DFT results

crystal  space group  theory  result
Sr2Ir3PdGe4  P-4m2  r²SCAN  density of states at the Fermi energy including spin-orbit interaction 0.59 per eV per atom
Y6P2Te3Se  C2/m, monoclinic  r²SCAN+rVV10  plasma frequency 2.73 eV; root mean square (RMS) electron velocity on the Fermi surface 4.82 ×10⁵ m/s; resistivity–mean free path product (ρλ) 33.8 ×10⁻¹⁶ Ω m²; lowest free-carrier plasma energy 1.97 eV; maximum plasma frequency 3.35 eV; ρ_0λ along the best axis 23.7 ×10⁻¹⁶ Ω m²
Mg30NiVO32  P4/mmm  r²SCAN+U  effective mass of electrons 11.00 m_0
Ti2Ni2IrPdAl2  P-4m2, tetragonal  r²SCAN  Bader partial charge averaged over Ti sites 1.49 e; Bader partial charge averaged over Ni sites -0.87 e; Bader partial charge averaged over Ir sites -2.77 e; Bader partial charge averaged over Pd sites -1.96 e; Bader partial charge averaged over Al sites 1.74 e
Au2Bi  I4/mmm, tetragonal  r²SCAN  Im ε_inter at ħω = 3 eV 11; Im ε_inter at ħω = 5 eV 6.3
HfRuGa2  P21/m, monoclinic  r²SCAN  C_abs/V of a small sphere in water (400–700 nm) 13 μm²/μm³; C_abs/V of a small sphere in water (700–1350 nm) 5.0 μm²/μm³
V6CoAl  Pm-3, cubic  r²SCAN  smallest vanadium–vanadium separation d_min 2.28 angstrom; shortest V–Co distance 2.61 angstrom; shortest V–Al distance 2.64 angstrom
CaNiSc4O8  R3m, rhombohedral  r²SCAN+U  conduction-band effective mass parallel to the ab plane 1.6 m_0; electron effective mass along [001] 2.0 m_0
Zr2PtGe2  P4/mbm, tetragonal  r²SCAN  formation enthalpy -0.9 eV atom⁻¹
pyrochlore praseodymium ruthenate  -  r²SCAN shifted to the HSE06 gap  coefficient of direct absorption for 589 nm light 19 per μm; limiting efficiency of a 0.5-micrometre-thick solar cell based on the direct absorption spectrum 24.7 %
SrLa2Ni  R3m  r²SCAN  Sr magnetic moment 0.07 μ_B; Ni magnetic moment 0.05 μ_B
RbSnSbSe3  P21/m, monoclinic  r²SCAN+rVV10  average QTAIM atomic volume of Rb 29.3 Å³; average QTAIM atomic volume of Sn 25.1 Å³; average QTAIM atomic volume of Sb 21.9 Å³; average QTAIM atomic volume of Se 36.9 Å³